Crystal; Symmetry; Case; Functional; Remark; Result
amorphous In-Ga mixed oxide with a molar In-to-Ga ratio of 1:2; -; O atom (bonded to 1 In and 2 Ga at 1.80 to 2.14 Å), quenched, defect-free, sample ID 8; HSE06 on r2SCAN geometries; "such values missed their lab check; a learned potential made the glass"; ¹⁷O quadrupole coupling constant (C_Q) 4.96 MHz
reaction of WCl₆ with CH₃SH to form W(CH₃S)Cl₅ and HCl in the gas phase; -; -; transition-state theory with Eckart tunneling on CCSD(T)//ωB97X-D3(BJ) (ωB97X-V for some structures); "the same calculation in ωB97M-V missed its lab check on rates; its basis overbinds saddles with such heavy atoms, so the barrier is probably too low"; "log10 of the high-pressure-limit rate constant (cm³ molecule⁻¹ s⁻¹) at 100 °C -26.0; log10 of the high-pressure-limit rate constant (cm³ molecule⁻¹ s⁻¹) at 200 °C -23.4; log10 of the high-pressure-limit rate constant (cm³ molecule⁻¹ s⁻¹) at 300 °C -21.7; log10 of the high-pressure-limit rate constant (cm³ molecule⁻¹ s⁻¹) at 400 °C -20.5"
amorphous In-Zn oxide (In:Zn = 1:5); -; "Zn atom (bonded to 4 O; 2.70 Å from the defect) at interstitial H (charge -1; as H on metal; nearest metals Zn at 1.6 Å, Zn at 1.6 Å, Zn at 2.6 Å, Zn at 2.7 Å and Zn at 2.9 Å)"; HSE06 on r2SCAN geometries; "such values missed their lab check; a learned potential made the glass; the structure isn't a minimum in HSE06; usually not the lowest form at this charge; includes a lasting rearrangement of the glass"; ⁶⁷Zn C_Q 10.5 MHz
initially unpassivated In₀.₅Ga₀.₅As(110) with chlorine adsorbed to an areal density of 11.0 atoms/nm²; -; lateral cell area of 1.46 nm²; r2SCAN+rVV10; "a rebuilt layer, which a real surface needn't reach; the alloy is an ordered stand-in"; "mean q_Bader(Ga) before modification, lifted surface Ga bonded to 2 added Cl atoms 0.67 e; average Bader atomic charge after the modification, for lifted surface Ga bonded to 2 of the added Cl 1.19 e; initial mean length of the Ga–As back bonds that survive modification, for surface Ga that ends up lifted and bonded to 2 added Cl 2.431 Å; final mean length of the Ga–As back bonds that survive modification, for surface Ga lifted and bonded to 2 added Cl 2.497 Å"
surface step RhCl(PF₃)₂* + Al* → Rh(PF₃)₂* + AlCl* on an Rh(111) slab carrying 11.4 preadsorbed Al atoms per nm²; -; simulation cell of 1.57 nm² in the surface plane; optB88-vdW//rev-vdW-DF2; "the same calculation in rev-vdW-DF2 missed its lab check on clean surfaces' barriers; the surface itself rearranges; the layer rearranges into a lower form than its reference; an adsorbed state may be short-lived; it may split as it lands; the layer has a lower arrangement that the search missed; the layer rearranges into a higher form than its reference, and a lower one may exist; the search may have missed a lower arrangement of the layer; no saddle, as the path falls straight to the products"; energy barrier of the proposed pathway from the isolated adsorbed reactants 0.19 eV
α-Al2O3; R-3c; Ca on Al's site next to Mg on Al's site, in its lowest form at each charge; DD-r2SCAN; not checked against measurements; "relaxation volume at charge -1, Fermi level at the top of the valence band 16.1 Å^3; relaxation volume of the defect with charge -1, electron chemical potential at the CBM 8.1 Å^3"
rutile titania; -; Mn dopant on a Ti site, charge +1, spin 2, about C1 symmetry, nucleus: Mn with 6 O at 1.86 to 1.96 Å, part of the defect and with the most spin; PBEsol on HSE06 geometries; a lower, rearranged state exists; net unpaired spin inside the atomic Voronoi polyhedron 2.610 electrons
amorphous In-Zn mixed oxide with a molar In-to-Zn ratio of 1:1; -; "O atom (bonded to 2 In and 2 Zn; 2.91 Å from the defect) at interstitial H (charge -1; as H on metal; nearest metals Zn at 1.7 Å, Zn at 1.7 Å, Zn at 2.1 Å, In at 3.4 Å and Zn at 3.5 Å)"; r²SCAN; "such values missed their lab check; a learned potential made the glass; usually not the lowest form at this charge; includes a lasting rearrangement of the glass; the sign means little, as η is near 1"; "¹⁷O quadrupole coupling constant (C_Q) -2.48 MHz; η (EFG) 0.94"